Calculated properties

Formula, Case, Theory, Remark, Result
gaseous MoCp(allyl)(CO), name: (allyl)(carbonyl)(cyclopentadienyl)molybdenum, G0W0@ωB97X-D3(BJ)//ωB97X-D3(BJ), not checked against measurements; a ground state's spin is unsure, "binding energy of occupied level 13 (counted from the highest, with levels of like energy grouped) 15.8 eV; binding energy of occupied level 14 (counted from the highest, with levels of like energy grouped) 17.7 eV; binding energy of occupied level 15 (counted from the highest, with levels of like energy grouped) 17.8 eV; binding energy of occupied level 16 (counted from the highest, with levels of like energy grouped) 18.2 eV; binding energy of occupied level 17 (counted from the highest, with levels of like energy grouped) 21.1 eV; binding energy of occupied level 18 (counted from the highest, with levels of like energy grouped) 22.8 eV"
gaseous MoF5(NHtBu), name: (tert-butylamido)pentafluoromolybdenum, G0W0@ωB97X-D3(BJ)//ωB97X-D3(BJ), not checked against measurements, "binding energy of occupied level 13 (counted from the highest, with levels of like energy grouped) 15.3 eV; binding energy of occupied level 14 (counted from the highest, with levels of like energy grouped) 15.5 eV; binding energy of occupied level 15 (counted from the highest, with levels of like energy grouped) 16.1 eV; binding energy of occupied level 16 (counted from the highest, with levels of like energy grouped) 16.1 eV; binding energy of occupied level 17 (counted from the highest, with levels of like energy grouped) 16.7 eV; binding energy of occupied level 18 (counted from the highest, with levels of like energy grouped) 17.3 eV"
gaseous Hf(iPr)Cl3, name: trichloro(isopropyl)hafnium, G0W0@ωB97X-D3(BJ)//ωB97X-D3(BJ), not checked against measurements, "binding energy of occupied level 13 (counted from the highest, with levels of like energy grouped) 19.2 eV; binding energy of occupied level 14 (counted from the highest, with levels of like energy grouped) 22.6 eV; binding energy of occupied level 15 (counted from the highest, with levels of like energy grouped) 24.7 eV; binding energy of occupied level 16 (counted from the highest, with levels of like energy grouped) 24.8 eV"
gaseous LaCp2Br, name: bromobis(cyclopentadienyl)lanthanum, G0W0@ωB97X-D3(BJ)//ωB97X-D3(BJ), not checked against measurements, "binding energy of occupied level 13 (counted from the highest, with levels of like energy grouped) 22.1 eV; binding energy of occupied level 14 (counted from the highest, with levels of like energy grouped) 22.5 eV; binding energy of occupied level 15 (counted from the highest, with levels of like energy grouped) 24.5 eV; binding energy of occupied level 16 (counted from the highest, with levels of like energy grouped) 25.5 eV; binding energy of occupied level 17 (counted from the highest, with levels of like energy grouped) 27.4 eV"
gaseous CuCp2, name: bis(cyclopentadienyl)copper, G0W0@ωB97X-D3(BJ)//ωB97X-D3(BJ), not checked against measurements, "binding energy of occupied level 13 (counted from the highest, with levels of like energy grouped) 12.9 eV; binding energy of occupied level 14 (counted from the highest, with levels of like energy grouped) 12.9 eV; binding energy of occupied level 15 (counted from the highest, with levels of like energy grouped) 12.9 eV; binding energy of occupied level 16 (counted from the highest, with levels of like energy grouped) 12.9 eV; binding energy of occupied level 17 (counted from the highest, with levels of like energy grouped) 13.2 eV; binding energy of occupied level 18 (counted from the highest, with levels of like energy grouped) 13.4 eV"
gaseous Mo(C2H4)(CO)4, name: tetracarbonyl(ethylene)molybdenum, G0W0@ωB97X-D3(BJ)//ωB97X-D3(BJ), not checked against measurements, "binding energy of occupied level 13 (counted from the highest, with levels of like energy grouped) 18.0 eV; binding energy of occupied level 14 (counted from the highest, with levels of like energy grouped) 18.6 eV; binding energy of occupied level 15 (counted from the highest, with levels of like energy grouped) 18.9 eV; binding energy of occupied level 16 (counted from the highest, with levels of like energy grouped) 20.0 eV; binding energy of occupied level 17 (counted from the highest, with levels of like energy grouped) 24.8 eV; binding energy of occupied level 18 (counted from the highest, with levels of like energy grouped) 33.5 eV"
gaseous MoCl4(PMe3), name: tetrachloro(trimethylphosphine)molybdenum, G0W0@ωB97X-D3(BJ)//ωB97X-D3(BJ), not checked against measurements, "binding energy of occupied level 13 (counted from the highest, with levels of like energy grouped) 14.6 eV; binding energy of occupied level 14 (counted from the highest, with levels of like energy grouped) 15.1 eV; binding energy of occupied level 15 (counted from the highest, with levels of like energy grouped) 15.8 eV; binding energy of occupied level 16 (counted from the highest, with levels of like energy grouped) 16.2 eV; binding energy of occupied level 17 (counted from the highest, with levels of like energy grouped) 18.8 eV; binding energy of occupied level 18 (counted from the highest, with levels of like energy grouped) 23.4 eV"
gaseous RuCl(OH), name: chloro(hydroxo)ruthenium, G0W0@ωB97X-D3(BJ)//ωB97X-D3(BJ), not checked against measurements, "binding energy of occupied level 13 (counted from the highest, with levels of like energy grouped) 14.1 eV; binding energy of occupied level 14 (counted from the highest, with levels of like energy grouped) 16.8 eV; binding energy of occupied level 15 (counted from the highest, with levels of like energy grouped) 17.4 eV; binding energy of occupied level 16 (counted from the highest, with levels of like energy grouped) 24.1 eV; binding energy of occupied level 17 (counted from the highest, with levels of like energy grouped) 30.0 eV; binding energy of occupied level 18 (counted from the highest, with levels of like energy grouped) 30.7 eV"
gaseous CuCl(py), name: chloro(pyridine)copper, G0W0@ωB97X-D3(BJ)//ωB97X-D3(BJ), not checked against measurements, "binding energy of occupied level 13 (counted from the highest, with levels of like energy grouped) 16.2 eV; binding energy of occupied level 14 (counted from the highest, with levels of like energy grouped) 17.4 eV; binding energy of occupied level 15 (counted from the highest, with levels of like energy grouped) 17.5 eV; binding energy of occupied level 16 (counted from the highest, with levels of like energy grouped) 19.1 eV; binding energy of occupied level 17 (counted from the highest, with levels of like energy grouped) 21.8 eV; binding energy of occupied level 18 (counted from the highest, with levels of like energy grouped) 22.2 eV"
gaseous RuMe(CO)2, name: dicarbonyl(methyl)ruthenium, G0W0@ωB97X-D3(BJ)//ωB97X-D3(BJ), not checked against measurements, "binding energy of occupied level 13 (counted from the highest, with levels of like energy grouped) 34.6 eV"
gaseous MoCpCl(CO)3, name: tricarbonylchloro(cyclopentadienyl)molybdenum, G0W0@ωB97X-D3(BJ)//ωB97X-D3(BJ), not checked against measurements, "binding energy of occupied level 13 (counted from the highest, with levels of like energy grouped) 15.7 eV; binding energy of occupied level 14 (counted from the highest, with levels of like energy grouped) 16.2 eV; binding energy of occupied level 15 (counted from the highest, with levels of like energy grouped) 18.5 eV; binding energy of occupied level 16 (counted from the highest, with levels of like energy grouped) 18.6 eV; binding energy of occupied level 17 (counted from the highest, with levels of like energy grouped) 18.8 eV; binding energy of occupied level 18 (counted from the highest, with levels of like energy grouped) 18.9 eV"
gaseous Si(nPr)F2, name: difluoro(propyl)silicon, G0W0@ωB97X-D3(BJ)//ωB97X-D3(BJ), not checked against measurements, "binding energy of occupied level 13 (counted from the highest, with levels of like energy grouped) 18.9 eV; binding energy of occupied level 14 (counted from the highest, with levels of like energy grouped) 20.1 eV; binding energy of occupied level 15 (counted from the highest, with levels of like energy grouped) 20.2 eV; binding energy of occupied level 16 (counted from the highest, with levels of like energy grouped) 22.7 eV; binding energy of occupied level 17 (counted from the highest, with levels of like energy grouped) 25.4 eV; binding energy of occupied level 18 (counted from the highest, with levels of like energy grouped) 37.0 eV"